formula	symmetry	method	result
PdMg2O4	Imma	a fit to the RPA's screening (on r2SCAN's bands)	reciprocal screening length 1.36 Å⁻¹
NaCu2SbSe4	I-42m	r2SCAN+rVV10	formation energy from the elements -0.39 eV atom⁻¹
VHg2K3Te6	I4/mcm	a learned potential, on a structure that the potential relaxed and DFT didn't	mean atomic volume of the structure optimised with a machine-learned potential and not with DFT 32.11 Å^3/atom; E_f (MLIP energy and geometry, not DFT-relaxed) -0.584 eV atom⁻¹; MLIP energy above competing phases (MLIP-relaxed structure, no DFT relaxation) 86 meV per atom
MgIn4As4Te	P-3m1	r2SCAN+rVV10	formation energy from the elements -0.36 eV atom⁻¹
Zn23SiSe18S6	Cm	r2SCAN+rVV10	formation energy from the elements -0.80 eV atom⁻¹
Mo4Cu2O13	P-1	HSE	calculated E_gap 1.64 eV
NiSbAsO4	Pmc2_1	r2SCAN+U	volume per atom 14.4 Å^3/atom
Cu3KS2	P-3m1	r²SCAN	net magnetization 0.00 μB per atom